{"formula": "isolated Au atom on 2×1-reconstructed Si(100) with each dimer atom capped by one H", "xc": "HSE06//r2SCAN+rVV10", "remark": "the same calculation in r2SCAN+rVV10 missed its lab check on barriers", "lowest-barrier direction's hop activation energy [eV]": 0.848}
{"formula": "single molybdenum adatom on W(110) whose surface layer is a quarter Au", "xc": "RPBE", "remark": "not checked against measurements; the added element's arrangement is assumed", "lowest-barrier direction's hop activation energy [eV]": 1.734, "barrier for replacement of a surface-layer atom by the adatom (exchange process) [eV]": 0.866}
{"formula": "a single Mo adatom on Ta(110) with Mo in a quarter of its top layer", "xc": "RPBE", "remark": "not checked against measurements; the added element's arrangement is assumed", "lowest-barrier direction's hop activation energy [eV]": 1.070}
{"formula": "single Cu adatom on 1 ML pseudomorphic Pd/Mo(110)", "xc": "RPBE", "remark": "not checked against measurements; the added element's arrangement is assumed", "lowest-barrier direction's hop activation energy [eV]": 0.231}
{"formula": "Pt_1 on clean GaN(10-10)", "xc": "DFT-PBEsol", "remark": "the same calculation in r2SCAN+rVV10 missed its lab check on barriers", "lowest-barrier direction's hop activation energy [eV]": 0.793, "activation energy for adatom hopping in the second easiest direction [eV]": 1.442}
{"formula": "Rh adatom (single) on Rh(111), top layer Rh_3Cu in composition", "xc": "DFT-PBEsol", "remark": "not checked against measurements; the added element's arrangement is assumed", "lowest-barrier direction's hop activation energy [eV]": 0.350}
{"formula": "single Cu adatom on 1 ML pseudomorphic Ni/Ru(0001)", "xc": "RPBE", "remark": "not checked against measurements; the added element's arrangement is assumed", "lowest-barrier direction's hop activation energy [eV]": 0.072, "barrier for replacement of a surface-layer atom by the adatom (exchange process) [eV]": 0.869}
{"formula": "Ir adatom (single) on Ir(111), top layer Ir_3Cu in composition", "xc": "r2SCAN+rVV10", "remark": "not checked against measurements; the added element's arrangement is assumed", "lowest-barrier direction's hop activation energy [eV]": 0.901, "barrier for replacement of a surface-layer atom by the adatom (exchange process) [eV]": 1.345}
{"formula": "a single Ru adatom on Cu(111) with Mn in a quarter of its top layer", "xc": "DFT-PBEsol", "remark": "not checked against measurements; a lower route may have been missed; functionals disagree on its spin; the added element's arrangement is assumed", "lowest-barrier direction's hop activation energy [eV]": 0.527}
{"formula": "Mo_1 on Ag(110)", "xc": "r2SCAN+rVV10", "remark": "this method missed its lab check on barriers; the adatom is metastable, as it's lower once it enters or rearranges the surface", "lowest-barrier direction's hop activation energy [eV]": 0.205, "activation energy for adatom hopping in the second easiest direction [eV]": 1.068, "barrier for replacement of a surface-layer atom by the adatom (exchange process) [eV]": 0.205}
{"formula": "Co_1 on clean TiC(100)", "xc": "rev-vdW-DF2", "remark": "the same calculation in r2SCAN+rVV10 missed its lab check on barriers", "lowest-barrier direction's hop activation energy [eV]": 0.258}
{"formula": "single Ru adatom on bare wurtzite ZnO(10-10)", "xc": "rev-vdW-DF2", "remark": "the same calculation in r2SCAN+rVV10 missed its lab check on barriers; the adatom is metastable, as it's lower once it enters or rearranges the surface; it may sink or react before it hops; assumes that the spin changes freely along the path; functionals disagree on its spin", "lowest-barrier direction's hop activation energy [eV]": 0.107, "activation energy for adatom hopping in the second easiest direction [eV]": 1.251}
{"formula": "single Al atom adsorbed on Al(111)", "xc": "DFT-PBEsol", "remark": "the same calculation in r2SCAN+rVV10 missed its lab check on barriers", "lowest-barrier direction's hop activation energy [eV]": 0.038}
{"formula": "single Pt atom adsorbed on Pt(100)", "xc": "RPBE", "remark": "the same calculation in r2SCAN+rVV10 missed its lab check on barriers", "lowest-barrier direction's hop activation energy [eV]": 0.954, "barrier for replacement of a surface-layer atom by the adatom (exchange process) [eV]": 0.367}
{"formula": "single ruthenium adatom on Co(0001) whose surface layer is a quarter Ni", "xc": "r2SCAN+rVV10", "remark": "not checked against measurements; the added element's arrangement is assumed", "lowest-barrier direction's hop activation energy [eV]": 0.140}
{"formula": "lone molybdenum adatom on monolayer WSe2", "xc": "rev-vdW-DF2", "remark": "the same calculation in r2SCAN+rVV10 missed its lab check on barriers", "lowest-barrier direction's hop activation energy [eV]": 0.109}
{"formula": "one Ni adatom on TiN(111) fully covered with NH at the bulk-continuation N sites", "xc": "RPBE", "remark": "the same calculation in r2SCAN+rVV10 missed its lab check on barriers; an idealized termination", "lowest-barrier direction's hop activation energy [eV]": 1.076}
{"formula": "individual molybdenum adatom on the surface of monolayer 1T-HfS2", "xc": "DFT-PBEsol", "remark": "the same calculation in r2SCAN+rVV10 missed its lab check on barriers; assumes that the spin changes freely along the path", "lowest-barrier direction's hop activation energy [eV]": 1.553}
{"formula": "Ni_1 on Ti(0001)", "xc": "r2SCAN+rVV10", "remark": "this method missed its lab check on barriers", "lowest-barrier direction's hop activation energy [eV]": 0.118}
{"formula": "N_1 on Fe(100)", "xc": "RPBE", "remark": "the same calculation in r2SCAN+rVV10 missed its lab check on barriers", "lowest-barrier direction's hop activation energy [eV]": 1.075}